Simulation summary

Si2TeSe3 (space group Cm, monoclinic) by r2SCAN+rVV10 → nearest neighbours (Si–Se) 2.29 Å, nearest neighbours (Si–Te) 2.50 Å
MoO3 (molybdic anhydride) (space group Pnma, orthorhombic) by r²SCAN → nearest neighbours (Mo–O) 1.73 Å
Eu2H3Cl (space group P-3m1) by r²SCAN → nearest neighbours (Eu–H) 2.34 Å, nearest neighbours (H–H) 2.54 Å, nearest neighbours (Eu–Cl) 3.08 Å
Y2Hf2O5S2 (space group I4/mmm, tetragonal) by r²SCAN → nearest neighbours (Hf–O) 1.94 Å, nearest neighbours (Y–O) 2.49 Å, nearest neighbours (Y–S) 2.86 Å
AgRh(SO4)2 (space group C2/m, monoclinic) by r²SCAN → nearest neighbours (S–O) 1.44 Å, nearest neighbours (Rh–O) 2.02 Å, nearest neighbours (Ag–O) 2.47 Å
Mg3Cr2Si3O12 (space group Ia-3d) by r2SCAN+U → nearest neighbours (Si–O) 1.64 Å, nearest neighbours (Cr–O) 1.97 Å, nearest neighbours (Mg–O) 2.23 Å
TlSn2Br5 (space group I4/mcm, tetragonal) by r2SCAN+rVV10 → nearest neighbours (Sn–Br) 2.77 Å, nearest neighbours (Tl–Br) 3.49 Å
t-aluminium trifluoride by r²SCAN → nearest neighbours (Al–F) 1.76 Å
K2Co(H2P2O7)2·2H2O (space group P-1) by r2SCAN+U → nearest neighbours (H–O) 0.98 Å, nearest neighbours (P–O) 1.50 Å, nearest neighbours (Co–O) 2.09 Å, nearest neighbours (K–O) 2.76 Å
La2Bi4O9 (space group C2) by r²SCAN → nearest neighbours (Bi–O) 2.10 Å, nearest neighbours (La–O) 2.45 Å
NaSm3GeS7 (space group P6_3, hexagonal) by r²SCAN → nearest neighbours (Ge–S) 2.19 Å, nearest neighbours (Na–S) 2.72 Å, nearest neighbours (Sm–S) 2.84 Å
CrV3Se6 (space group P-1, triclinic) by r²SCAN → nearest neighbours (V–Se) 2.44 Å, nearest neighbours (Cr–Se) 2.52 Å